Simulation summary

monoclinic SeOCl2 (P21/c) | DFT-HSE06 | theoretical E_g: 4.3 eV